Computed values

Task: estimate the r²SCAN+rVV10 result for the etch step (*Ge)(*Si)SiF2 + HF(g) → (*Ge)SiF3 + *SiH (HF breaking the Si-Si back bond; once the site has reacted with 1 F2; Ge in place of one of the site's Si neighbours) on Si(100)-(2×1), with one F on each dimer atom (1.18 nm² cell).
Answer: barrier ZPE correction (referenced to the adsorbed initial state) -0.12 eV, ΔZPE (separated reactants → TS) -0.05 eV, zero-point contribution to the adsorption energy of the reactant 0.07 eV and ΔZPE of reaction, from isolated reactants to product 0.04 eV

Q: What does HSE06-D3(BJ)//r²SCAN+rVV10 give for the reaction [C2H3O2]* + HfCl4 → Cl* + [C2H3O2]HfCl3 at a full inhibitor layer of acetic acid (bound by AcOH + NH2* → C2H3O2* + NH3; 4.3 per nm²) on a-Si3N4 with 4.3 NH2/nm² and 4.3 NH/nm² (1.16 nm² surface unit cell) (remark: not checked against measurements; its edge-sharing tetrahedra may be unusually reactive; one patch of a glass that a learned potential made; the slab has a lower form)?
A: The transition-state energy relative to the separated reactants is 1.08 eV, the transition-state energy relative to the adsorbed state is 2.90 eV, the final-state energy with products adsorbed, relative to reactants at infinite separation is -0.54 eV and the ΔE, separated reactants → separated products is 0.19 eV.